{"compound": "aqueous cleavage of the Al-N bond of Al(OH)2(H2O)-NHAl(OH)2(H2O) (a cluster model of AlN) by oxalic acid", "system": "3 additional explicit water molecules, 1 M etchant, pathway in which the metal first binds the incoming group", "method": "ωB97M-V/C-PCM//B3LYP-D4", "remark": "this method missed its lab check; the metal has fewer neighbors than in many solids, so may react far more easily than its film; the metal may hold too few waters; ωB97M-V's barriers on metals are below measured ones; forms with a further bridge, which can be much lower, were left out", "ΔG‡(25 °C, largest rise from reactants or any earlier minimum) [kJ mol⁻¹]": 70.3, "log10 of the Eyring rate constant per bond (s⁻¹) at 25 °C and 1 M etchant": 0.5}
{"compound": "acid hydrolysis of the Ge–O bond in the GeO2 cluster model Ge(OH)3-OGe(OH)3 by aqueous H3O⁺", "system": "4 additional explicit water molecules, 1 M etchant, associative pathway, not the lowest path found", "method": "PBE0-D3(BJ)/SMD//B3LYP-D4", "remark": "this method missed its lab check; probably too high, as the hydronium must stay beside the bond", "ΔG‡(25 °C, largest rise from reactants or any earlier minimum) [kJ mol⁻¹]": 45.1}
{"compound": "In-N bond breaking by HF2⁻(aq) in InN modeled as an InF2(H2O)-NHIn(OH)2(H2O) cluster", "system": "+3 explicit H₂O, c(etchant) = 1 mol/L, metal first coordinates the entering group, alternative to the most favorable path found", "method": "ωB97M-V/C-PCM//B3LYP-D4", "remark": "this method missed its lab check; the metal has fewer neighbors than in many solids, so may react far more easily than its film; the metal may hold too few waters; ωB97M-V's barriers on metals are below measured ones; forms with a further bridge, which can be much lower, were left out", "ΔG‡(25 °C, largest rise from reactants or any earlier minimum) [kJ mol⁻¹]": 83.0}
{"compound": "NH4⁺-assisted cleavage by F⁻ of the Si–Ge bond in a SiH2(GeH3)-GeH3 cluster representing SiGe in water", "system": "3 extra explicit H2O, [preassociated etchant] = 1 M, associative alternative to the lowest-energy path found", "method": "LC-ωPBE-D3(BJ)/SMD//B3LYP-D4", "remark": "this method missed its lab check; rough, as a constrained structure stands in for a saddle; ωB97M-V's barriers for Ge and SiGe are far above those from measured etch rates", "ΔG‡(25 °C, largest rise from reactants or any earlier minimum) [kJ mol⁻¹]": 113.8}
{"compound": "aqueous-phase reaction of NH2O⁻ with the hydrogen-terminated Si10 cage that cleaves the SiHF-Si bond at an edge site representing the (100) surface", "system": "plus 3 explicit H2O, etchant conc. 1 M, proceeding associatively", "method": "LC-ωPBE-D3(BJ)/SMD//B3LYP-D4", "remark": "this method missed its lab check; another path, with a much lower barrier, may be taken instead", "ΔG‡(25 °C, largest rise from reactants or any earlier minimum) [kJ mol⁻¹]": 57.8, "log10 of the Eyring rate constant per bond (s⁻¹) at 25 °C and 1 M etchant": 2.7}
{"compound": "aqueous cleavage of the Ti-N bond of Ti(OOH)(OH)2-NHTi(OH)3 (a cluster model of titanium nitride in peroxide) by HO2⁻ (keeping its O-O bond)", "system": "+3 explicit H₂O, c(etchant) = 1 mol/L, metal first coordinates the entering group, alternative to the most favorable path found", "method": "ωB97M-V/C-PCM//B3LYP-D4", "remark": "this method missed its lab check; the metal has fewer neighbors than in many solids, so may react far more easily than its film; the metal may hold too few waters; ωB97M-V's barriers on metals are below measured ones; forms with a further bridge, which can be much lower, were left out", "ΔG‡(25 °C, largest rise from reactants or any earlier minimum) [kJ mol⁻¹]": 38.1}
{"compound": "oxidative attack of HO2⁻ on the Si–Si bond of the SiF3–SiH(SiH3)2 cluster model of Si in water", "system": "3 further explicit waters, etchant at 1 mol/L, a second alternative to the lowest path found, multistep oxidation", "method": "ωB97M-V/SMD//B3LYP-D4", "remark": "this method missed its lab check; rough, as a constrained structure stands in for a saddle", "ΔG‡(25 °C, largest rise from reactants or any earlier minimum) [kJ mol⁻¹]": 63.9}
{"compound": "Zr-O cleavage reaction in the wet etch of Zr silicate by aqueous HF2⁻ (model cluster Zr(OSiH3)2(OH)-OSiH3)", "system": "3 additional explicit water molecules, 1 M etchant, pathway in which the metal first binds the incoming group", "method": "ωB97M-V/SMD//B3LYP-D4", "remark": "this method missed its lab check; another path, with a much lower barrier, may be taken instead; the metal has fewer neighbors than in many solids, so may react far more easily than its film; the metal may hold too few waters; ωB97M-V's barriers on metals are below measured ones; forms with a further bridge, which can be much lower, were left out", "ΔG‡(25 °C, largest rise from reactants or any earlier minimum) [kJ mol⁻¹]": 59.3, "log10 of the Eyring rate constant per bond (s⁻¹) at 25 °C and 1 M etchant": 2.4}